Calculated properties

Task: estimate the HSE result for cobaltous carbonate (CoCO3) in Pnma, #62.
Answer: computed band gap Eg 4.8 eV

Q: What does r2SCAN+U give for alpha-NpNa2O4?
A: The volume is 14 Å^3/atom.

Q: What does r²SCAN give for ZnNiLaCa in Amm2, #38?
A: The Ca 3d partial density of states at the Fermi level per eV per Ca atom is 0.40, the La 5d partial density of states at the Fermi level per eV per La atom is 0.95, the La 4f partial density of states at the Fermi level per eV per La atom is 0.075, the Ni 3d partial density of states at the Fermi level per eV per Ni atom is 0.29 and the Zn 3d partial density of states at the Fermi level per eV per Zn atom is 0.006.

Q: What does r²SCAN give for Cr2Tl2TeS6 in C2/m, #12?
A: The energy above hull (E_hull) is 35 meV per atom, the cohesive energy of the solid is 3.44 eV/atom, the ρ_calc is 5.32 g/cc and the ΔHf (incl. SOC) is -0.577 eV/atom.